First-principles data

Compound; Space group; Functional; Result; experimental value
V3MoRu2; No. 65; r2SCAN; "electron occupation of the 3d subshell per vanadium atom 3.8; V 3d-band center vs. EF (occupied states) -2.65 eV; electron occupation of the 4d subshell per molybdenum atom 5.4; Mo 4d-band center vs. EF (occupied states) -2.84 eV; electron occupation of the 4d subshell per ruthenium atom 7.3; Ru 4d-band center vs. EF (occupied states) -3.51 eV"; -
Ti3NbFe; No. 12; r2SCAN; net magnetic moment μ 0.00 Bohr magnetons per atom; -
Sr2PtZn4Ga3; No. 115; r2SCAN; calculated energy gap including spin-orbit interaction 0.00 eV; -
CdSe; Pmmn; r2SCAN+rVV10; E_f -0.63 eV atom⁻¹; CdSe (hexagonal, P63mc): formation enthalpy -144.8 kJ/mol (298 K)
Cs2InW3O12; No. 166; r2SCAN; calculated energy band gap 0.00 eV; -
Rb2ZrSe3; Cmcm; r2SCAN+rVV10; E(VB) − E(VB−1) 0.13 eV; -
GdIrGe2; Immm; r2SCAN; net magnetic moment μ 0.00 Bohr magnetons per atom; -
sulfuric acid monohydrate; No. 14; r2SCAN+rVV10; "minimum H–O interatomic distance 1.00 angstrom; minimum S–O interatomic distance 1.45 angstrom"; -
BaIrIn5; P4/mmm; r2SCAN; ρλ along the worst axis 27.6 ×10⁻¹⁶ Ω m²; -
Co2PtS4; Fd-3m; r2SCAN; "Co 3d projected DOS at the Fermi level (states/eV per Co atom) 0.55; Pt 5d projected DOS at the Fermi level (states/eV per Pt atom) 0.63; S 3p projected DOS at the Fermi level (states/eV per S atom) 0.31"; -
La4PtPSe2; No. 10; r2SCAN+rVV10; average interband ε₂ between 800 and 2500 nm 13; -
Sr2CaSn8; No. 12; r2SCAN; "reflectance at a wavelength of 450 nm 60 %; reflectance at a wavelength of 550 nm 58 %; reflectance at a wavelength of 633 nm 58 %; reflectance at a wavelength of 650 nm 58 %"; -
Ba3InGaGe2; Imm2; r2SCAN; "elastic tensor component C44 19.9 GPa; elastic tensor component C55 14.4 GPa; elastic tensor component C66 30.9 GPa"; -
KI4; No. 1; r2SCAN+rVV10; "EFG tensor eigenvalue Vzz for K 0.49 ×10²¹ V/m²; potassium electric field gradient (EFG) asymmetry parameter 0.36; magnitude of the K quadrupole coupling constant 0.712 MHz; highest pure quadrupole resonance frequency of potassium 0.363 MHz"; -
W3Cr; Fm-3m; r2SCAN; net magnetic moment μ 0.06 Bohr magnetons per atom; -
Fe3SnV2(PO4)6; No. 1; r2SCAN+U; volume 12.2 Å3/atom; -
Y12Cu6Bi; Im-3; r2SCAN; net magnetic moment μ 0.06 Bohr magnetons per atom; -
CaAg2Al2; No. 139; r2SCAN; "ratio of absorption cross-section to particle volume for a small sphere suspended in water at wavelengths of 400 to 700 nm 26 μm²/μm³; ratio of absorption cross-section to particle volume for a small sphere suspended in water at wavelengths of 700 to 1350 nm 3.5 μm²/μm³"; -
Ba5La3S8; R-3m; r2SCAN+rVV10; "interband part of Im ε(ω) at a photon energy of 3 eV 0.15; interband part of Im ε(ω) at a photon energy of 5 eV 4.7"; -
SrCaAgGe; No. 216; r2SCAN; "interband part of Im ε(ω) at a photon energy of 3 eV 10; interband part of Im ε(ω) at a photon energy of 5 eV 4.1"; -
SrBeNpN3; No. 11; r2SCAN; spacing between the uppermost valence band and the next one of like spin 0.34 eV; -
Sr2ScTiO6; No. 12; r2SCAN; "Sr 4d projected DOS at the Fermi level (states/eV per Sr atom) 0.042; Sc 3d projected DOS at the Fermi level (states/eV per Sc atom) 0.015; Ti 3d projected DOS at the Fermi level (states/eV per Ti atom) 0.012; O 2p projected DOS at the Fermi level (states/eV per O atom) 0.59"; -
CeNH; No. 216; r2SCAN; calculated energy band gap 1.76 eV; -
NaTlWF6; No. 163; HSE06; calculated energy band gap 1.96 eV; -
CaPbGeCl6; P42nm; r2SCAN+rVV10; "ΔE_hull 71 meV atom⁻¹; E_coh per atom 3.59 eV atom⁻¹; density 3.40 g/cc; formation energy with SOC -1.638 eV atom⁻¹"; -
SrMgRu2O8; No. 164; r2SCAN; net magnetic moment μ 0.00 Bohr magnetons per atom; -
Y3RhIr2In2Sn; No. 38; r2SCAN; ρλ along the worst axis 29.3 ×10⁻¹⁶ Ω m²; -
RbTlHg2Cl6; C2/c; r2SCAN+rVV10; "VBM-referenced center of mass of the occupied Hg 5d partial DOS -5.80 eV; electron occupation of the 3p subshell per chlorine atom 5.6; VBM-referenced center of mass of the occupied Cl 3p partial DOS -1.92 eV"; -
MgRu2Al3; P4/mmm; r2SCAN; volume 14.7 Å3/atom; -
chalconatronite (Na2Cu(CO3)2·3H2O); -; r2SCAN+rVV10; hole effective mass along b 7.1 mₑ; -
Mg5In2Sn; No. 139; r2SCAN; "ε1 at 633 nm -25; optical dielectric constant (imaginary part, 633 nm) 26"; -
Fe2NiIr; No. 47; r2SCAN; "plasma frequency ωp 3.66 eV; rms electron group velocity at EF 3.03 ×10⁵ m/s; ρλ 12.6 ×10⁻¹⁶ Ω m²; minimum plasma energy ħω_p 2.38 eV; ωp,max 4.24 eV; resistivity scaling figure of merit ρλ for the best axis 8.78 ×10⁻¹⁶ Ω m²"; -